Calculated properties

crystal & symmetry & system & theory & remark & result \\
\hline
Ge$_3$SnSi$_2$N$_8$ & Pm, no. 6 & - & PW91 & doubtful: it includes the strain energy of another functional's geometry & energy of mixing from Ge3Si3N8 and Ge3Sn3N8 in the P-6 structure 63.77 meV/atom \\
tin platinum selenide SnPt$_2$Se$_6$ & P$\bar{3}$m1, no. 164 & neutral tin vacancy (V$_{Sn}$), 36-atom cell, from the pure elements & PBE+D3(BJ) & - & formation energy 3.3 eV \\